First-principles data

* monoclinic Pb7Sn3 in #12, biaxial ε_∥ = +2%, (001) plane: PBEsol (remark: without LO-TO splitting) highest phonon wavenumber at q = 0 (without LO–TO splitting) 83 cm-1
* tetragonal ScAu2NiB in #123: HSE06 computed band gap 0.0 eV
* Rb2NaCaF6 in Fm-3m, at 6 GPa: vdW-DF2 average DOS within approximately ±0.2 eV of the Fermi level 1.928 states/eV per atom
* B4 ZnO, biaxial ε_∥ = -1%, (10-10) plane: Tersoff (force field) strain energy 1.368 meV atom⁻¹, mean biaxial stress (tension positive) -1.784 GPa
* orthorhombic BiN2F5 in #71, +1.2% shear, axes [010] and [100]: GW (G0W0 from HSE06) computed band gap 7.0 eV
* Sc2InAlN4 in P2/m: N12 Debye temperature from elastic wave velocities 723.2 K
* tetragonal Ca4BiSe2I in #139: LDA atomic volume 28 Å^3/atom
* ZrTiZnGa in I-4m2: MS1 atomic volume 17 Å^3/atom
* cubic Sr2RuTlO6 in #225: SevenNet-0 (machine-learned potential) (remark: not the ground state) softest optical mode frequency at q = 0 (negative if unstable) -208.2 cm-1
* pyrite-type MgSe2 in Pa-3: LDA (remark: doubtful: it includes the strain energy of another functional's geometry) relative total energy (Pnnm phase taken as zero) -48.59 meV atom⁻¹
* orthorhombic ZrPdGeSi in #31: PBEsol (remark: doubtful) electron-phonon mass enhancement parameter λ 0.307, mean free path of electrons at 300 K 6.139 nm
* BaCu4Sb2 in Cmmm: MACE-MPA-0 (machine-learned potential) atomic volume 22 Å^3/atom
* rhombohedral Rb3TeO3F3 in #146: r2SCAN+D4 electron effective mass 0.67 mₑ
* tetragonal Zn2SiO4 in #121: AM05+U Debye temperature from elastic wave velocities 451.3 K; vs observed: Zn2SiO4 (willemite, R-3): Debye temperature 815 K (298 K, calorimetric, effective value from heat capacity at room temperature)
* beta-SeO2, biaxial ε_∥ = +1.6%, (001) plane: evGW@r2SCAN computed direct band gap 6.442 eV
* trigonal Zr2TiTe6 in #164: BEEF-vdW computed band gap 0.0 eV
* orthorhombic WMoRuPt in #47: r2SCAN polycrystalline shear wave velocity 3.275 km s⁻¹, Debye temperature from elastic wave velocities 440.7 K
* rhombohedral YCuO3 in #167: r2SCAN E_form -2.2 eV atom⁻¹
* tetragonal NbPdPt in #107: RPA@r2SCAN E_form -0.6 eV atom⁻¹
* Li10N3Br in P-6m2, +1% biaxial strain in the (0001) plane: HSE06 atomic volume 13 Å^3/atom
* BaAuSn3 in I4mm: WC E_form -0.6 eV atom⁻¹
* tetragonal TiAgAl5 in #123: r2SCAN density ρ 4.078 g/cm^3, average distance from each atom to its closest neighbor 2.693 Å, length of lattice vector a 3.966 Å, c-axis lattice parameter 7.525 Å, average Ag-site bond length (8 nearest neighbors) 2.649 Å
* monoclinic Zr5Mo in #12, biaxial ε_∥ = +1.2%, (001) plane: PBEsol (remark: without LO-TO splitting) highest phonon wavenumber at q = 0 (without LO–TO splitting) 193 cm-1
* Rb2BeO2 in I4/mmm: SCAN+rVV10 E_form -2.0 eV atom⁻¹
* Ca3Al2As4 in C2/c: PBEsol softest optical mode frequency at q = 0 (negative if unstable) 74.90 cm-1
* tetragonal KCl2 in #139: r2SCAN (remark: without LO-TO splitting) highest phonon wavenumber at q = 0 (without LO–TO splitting) 379 cm-1
* tetragonal NaScW2O8 in #82: PBEsol static dielectric constant ε_0 20
* MgHg2S3 in Immm, on the lattice of MgCd2S3: LDA average DOS within approximately ±0.2 eV of the Fermi level 0.289 states/eV per atom
* BaCdPH in P63mc: PBEsol softest optical mode frequency at q = 0 (negative if unstable) 60.83 cm-1, ε_∞ (isotropic average) 8.883, long-wavelength index of refraction (isotropic average) 2.981
* trigonal In3Al3P5As in #156: r2SCAN E_form -0.5 eV atom⁻¹
* rhombohedral Fr4ZnSb2 in #166: r2SCAN atomic volume 56 Å^3/atom
* tetragonal W2TiB2 in #127: HSE06 atomic volume 11 Å^3/atom